DFT results

formula; space group; functional; remark; result
InNi4Sr; F-43m, #216; DFT (r2SCAN); -; formation energy 0.0 eV per atom
Y3MgSc3S8; R-3m; DFT (r2SCAN); -; "optical absorption per unit volume of a small spherical particle in water between 400 and 700 nm 17 μm²/μm³; optical absorption per unit volume of a small spherical particle in water between 700 and 1350 nm 29 μm²/μm³"
NbMn2Sr3O9; P-3m1, #164; r²SCAN with spin–orbit coupling; -; "magneto-crystalline anisotropy energy density K_MCA 0.88 MJ/m³; MAE 0.49 meV per magnetic atom"
Pu3AgCs2O12; R-3m, #166; r²SCAN+U; -; "shortest Pu–O distance 1.81 angstrom; shortest Ag–O distance 2.37 angstrom; shortest Cs–O distance 3.27 angstrom"
Al2Pd2Co; Cmmm, #65; DFT (r2SCAN); -; "average Bader charge of Co -1.97 e; average Bader charge of Pd -1.03 e; average Bader charge of Al 2.02 e"
BiInCoLa2; P4/mmm, #123; r²SCAN+rVV10; -; "5s-projected electron count per In site in the occupied bands 1.3; normalized first moment of the occupied In 5s projected density of states about EF -5.87 eV; 5p-projected electron count per In site in the occupied bands 1.9; normalized first moment of the occupied In 5p projected density of states about EF -2.49 eV; 6s-projected electron count per Bi site in the occupied bands 1.7; normalized first moment of the occupied Bi 6s projected density of states about EF -10.77 eV"
CrPO4; Pnma, #62; r²SCAN with spin–orbit coupling; -; "magneto-crystalline anisotropy energy density K_MCA 0.037 MJ/m³; MAE 0.015 meV per magnetic atom; magnetization due to electron spin 0.54 T"
Ir2Ta2La; I4/mmm, #139; DFT (r2SCAN); -; "L* 76; a* (CIELAB colour) -1; CIE 1976 b* coordinate 3; C* value in CIELAB color space 3"
Sn2Zn2Ba; I4/mmm, #139; DFT (r2SCAN); -; Fermi-level density of states 0.28 per eV per atom
CdSbI; P21/m; r²SCAN+rVV10; -; "hole effective mass along the a axis 0.21 m₀; m*h,b 2.4 m₀; hole effective mass mh* normal to the (001) plane 5.8 m₀"
perovskite TiSmO3; -; r²SCAN+U; "4f levels left out; 4f moments left out"; "rate of change of the band gap with pressure -11.6 meV/GPa; calculated V(dE_g/dV) 2.18 eV; calculated aV (lowest direct gap) 2.07 eV; slope of ln(magnetic moment) vs. ln(volume) 0.09; hydrostatic bulk modulus 188 GPa"
BaB2O4; Pbcn, #60; DFT (r2SCAN); -; "5p-projected electron count per Ba site in the occupied bands 5.9; centroid of the occupied Ba 5p PDOS (E_VBM = 0) -9.82 eV; 2p-projected electron count per B site in the occupied bands 1.1; centroid of the occupied B 2p PDOS (E_VBM = 0) -4.62 eV; 2p-projected electron count per O site in the occupied bands 5.0; centroid of the occupied O 2p PDOS (E_VBM = 0) -2.60 eV"
Pt6Ba2SiP; R-3m, #166; DFT (r2SCAN); -; N(EF) with SOC 0.39 per eV per atom
Ag3PS4; Pmn21, #31; DFT (r2SCAN); -; "electron density-of-states effective mass 0.25 m₀; effective conduction band density of states (300 K) 3.1e+18 cm^-3; gap to the next-higher conduction band 0.86 eV; mh 1.0 m₀; density-of-states mass md* for holes 1.2 m₀; valence-band effective DOS at 300 K 3.2e+19 cm^-3"
Ni12YB6; R-3m, #166; DFT (r2SCAN); -; "unscreened intraband plasma energy 3.34 eV; lowest bare plasma energy over all polarisations 3.23 eV; ħω of the lowest plasmon 13.59 eV; negative of the ratio of the real to the imaginary part of the permittivity at 633 nm 0.32; solar absorptance of an opaque sample 40 %; daylight transmission at 10 nm thickness 30 %"
RePdCl6; C2/m, #12; r²SCAN+rVV10; -; separation of the two highest valence bands in the VBM spin channel 0.02 eV
In3Pd2RhY3; P-62m, #189; DFT (r2SCAN); -; "ε1 at 633 nm 0.29; imaginary part of the dielectric function at 633 nm 13"
Ga6CrLa2; Fm-3m, #225; DFT (r2SCAN); -; "zz component of the La electric-field-gradient tensor in its principal axis system -0.29 ×10²¹ V/m²; La quadrupolar asymmetry parameter ηQ 0.00; modulus of the lanthanum nuclear quadrupole coupling e²Qq/h 1.43 MHz; highest La NQR frequency 0.307 MHz; zz component of the Cr electric-field-gradient tensor in its principal axis system 0.53 ×10²¹ V/m²; Cr quadrupolar asymmetry parameter ηQ 0.00"
WRuZn; P4/nmm; DFT (r2SCAN); -; "interband ε2 at 0.5 eV 15; interband ε2 at 0.75 eV 22; interband ε2 at 1 eV 24; interband ε2 at 1.25 eV 31; interband ε2 at 1.5 eV 41; interband ε2 at 2 eV 27"
BaEu2Mn2O7; Cmcm; hybrid DFT (HSE06); -; "largest unsigned sphere-projected magnetic moment among europium sites 6.05 μB; largest unsigned sphere-projected magnetic moment among manganese sites 3.37 μB"
Co3Rh3Pt2; Pmmm; DFT (r2SCAN); -; "magnitude of the Co spin magnetic moment with spin-orbit coupling 2.20 μB; magnitude of the Pt spin magnetic moment with spin-orbit coupling 0.32 μB; total spin magnetic moment with spin-orbit coupling 9.16 μB per formula unit"
YBaKBr6; P-31c, #163; r²SCAN+rVV10; -; centroid of the occupied Br 4p PDOS (E_VBM = 0) -1.11 eV
Gd4N2S3; C2/m; DFT (r2SCAN); -; "electron density-of-states effective mass 1.9 m₀; effective conduction band density of states (300 K) 6.8e+19 cm^-3; gap to the next-higher conduction band in the same spin channel 1.00 eV; mh 0.92 m₀; density-of-states mass md* for holes 1.3 m₀; valence-band effective DOS at 300 K 3.6e+19 cm^-3"
CoSb2Se4; C2/m, #12; r²SCAN+rVV10; -; "calculated minimum direct band gap 0.52 eV; calculated Eg^SOC 0.45 eV"
RhScTe; F-43m, #216; GW (G₀W₀@r²SCAN); -; "quasi-particle pole strength at the valence band top 0.75; quasi-particle pole strength at the conduction band bottom 0.79"
MoMn3Pd12; P4/mmm; r²SCAN with spin–orbit coupling; -; "orbital moment per Mo atom (M ∥ c) -0.006 μB; μ_orb of Mo (spins ∥ a) -0.001 μB"
MgNi15Al4; P4/mmm; DFT (r2SCAN); -; "3d-projected electron count per Ni site in the occupied bands 8.9; normalized first moment of the occupied Ni 3d projected density of states about EF -2.01 eV; 3p-projected electron count per Al site in the occupied bands 2.4; normalized first moment of the occupied Al 3p projected density of states about EF -4.34 eV"
AcHS; P63/mmc, #194; DFT (r2SCAN); -; "average Bader charge of Ac 2.05 e; average Bader charge of H -0.67 e; average Bader charge of S -1.39 e"
Au4AgMg2Ca; R-3m, #166; DFT (r2SCAN); -; cell volume per atom 20 A^3/atom
Cu3GeO10P2; P21/m, #11; DFT (r2SCAN); -; "rate of change of the band gap with pressure -24.4 meV/GPa; calculated V(dE_g/dV) 2.09 eV; calculated aV (lowest direct gap) 2.30 eV; slope of ln(magnetic moment) vs. ln(volume) 0.04; hydrostatic bulk modulus 85.6 GPa"
Cu3TeO3Cl3; P-1, #2; r²SCAN shifted to the HSE06 gap; -; "calculated absorption onset energy minus bandgap 0.01 eV; photon energy hν at the 10 per micron onset of direct absorption 1.84 eV; photovoltaic efficiency limit of a 0.5 μm film from direct optical transitions 27.3 %"
Sc8Ge3SeS4; R-3m, #166; DFT (r2SCAN); -; "N_3d(EF) of Sc in states/(eV·Sc atom) 0.38; N_4s(EF) of Ge in states/(eV·Ge atom) 0.001; N_4p(EF) of Ge in states/(eV·Ge atom) 0.10; N_4p(EF) of Se in states/(eV·Se atom) 0.048; N_3p(EF) of S in states/(eV·S atom) 0.043"